Calculated properties

crystal  space group  functional  result
tetragonal Al₂AgY₃  P4/mmm  DFT (r2SCAN)  unscreened Drude plasma energy 3.12 eV; lowest bulk plasmon energy 12.70 eV; solar absorptance of an opaque sample 44 %; daylight transmission at 10 nm thickness 19 %; hyperbolic bandwidth 0.00 eV; avg. Im ε_inter for λ from 800 to 2500 nm 26
La2Pd3PtAl4  P-4m2  DFT (r2SCAN)  unscreened Drude plasma energy 4.29 eV; minimum unscreened plasma energy over polarizations 2.85 eV; lowest bulk plasmon energy 12.35 eV; plasmonic quality factor −ε_1/ε_2 at 633 nm 0.56; solar absorptance of an opaque sample 34 %; daylight transmission at 10 nm thickness 36 %
CaCo2BP  I4mm  DFT (r2SCAN)  unscreened Drude plasma energy 3.44 eV; minimum unscreened plasma energy over polarizations 3.17 eV; lowest bulk plasmon energy 7.28 eV; solar absorptance of an opaque sample 50 %; daylight transmission at 10 nm thickness 28 %; hyperbolic bandwidth 0.00 eV
trigonal AgPd₂Ba₆  P-31m  DFT (r2SCAN)  unscreened Drude plasma energy 2.15 eV; minimum unscreened plasma energy over polarizations 2.05 eV; lowest bulk plasmon energy 5.35 eV; plasmonic quality factor −ε_1/ε_2 at 633 nm 0.77; solar absorptance of an opaque sample 49 %; daylight transmission at 10 nm thickness 57 %
CaCo2B2  Fddd  DFT (r2SCAN)  unscreened Drude plasma energy 2.08 eV; minimum unscreened plasma energy over polarizations 1.64 eV; lowest bulk plasmon energy 13.07 eV; plasmonic quality factor −ε_1/ε_2 at 633 nm 0.04; solar absorptance of an opaque sample 47 %; daylight transmission at 10 nm thickness 28 %
hexagonal Cu₅Mg  P-62m  DFT (r2SCAN)  unscreened Drude plasma energy 8.12 eV; minimum unscreened plasma energy over polarizations 7.65 eV; lowest bulk plasmon energy 10.65 eV; plasmonic quality factor −ε_1/ε_2 at 633 nm 2.0; solar absorptance of an opaque sample 20 %; daylight transmission at 10 nm thickness 37 %
Cu6AuZn2  C2/m  DFT (r2SCAN)  unscreened Drude plasma energy 8.45 eV; minimum unscreened plasma energy over polarizations 8.24 eV; plasmonic quality factor −ε_1/ε_2 at 633 nm 5.3; solar absorptance of an opaque sample 17 %; daylight transmission at 10 nm thickness 53 %; hyperbolic bandwidth 0.00 eV
HfAu6Zn  C2/m  DFT (r2SCAN)  unscreened Drude plasma energy 4.37 eV; minimum unscreened plasma energy over polarizations 3.45 eV; plasmonic quality factor −ε_1/ε_2 at 633 nm 0.23; solar absorptance of an opaque sample 38 %; daylight transmission at 10 nm thickness 21 %; hyperbolic bandwidth 0.00 eV
orthorhombic SnPt  Pnma  DFT (r2SCAN)  unscreened Drude plasma energy 4.84 eV; minimum unscreened plasma energy over polarizations 4.38 eV; lowest bulk plasmon energy 15.58 eV; solar absorptance of an opaque sample 41 %; daylight transmission at 10 nm thickness 16 %; hyperbolic bandwidth 0.00 eV
monoclinic Sn₃IrLa₂  Cm  DFT (r2SCAN)  unscreened Drude plasma energy 2.59 eV; minimum unscreened plasma energy over polarizations 2.35 eV; lowest bulk plasmon energy 13.26 eV; solar absorptance of an opaque sample 45 %; daylight transmission at 10 nm thickness 24 %; hyperbolic bandwidth 0.00 eV
monoclinic Cu₅Pt₂  C2/m  DFT (r2SCAN)  unscreened Drude plasma energy 5.71 eV; minimum unscreened plasma energy over polarizations 5.47 eV; plasmonic quality factor −ε_1/ε_2 at 633 nm 0.54; solar absorptance of an opaque sample 32 %; daylight transmission at 10 nm thickness 26 %; hyperbolic bandwidth 0.00 eV
monoclinic Al₃Pd₂Ca₂  C2/m  DFT (r2SCAN)  unscreened Drude plasma energy 4.39 eV; minimum unscreened plasma energy over polarizations 3.41 eV; lowest bulk plasmon energy 12.91 eV; plasmonic quality factor −ε_1/ε_2 at 633 nm 0.52; solar absorptance of an opaque sample 39 %; daylight transmission at 10 nm thickness 37 %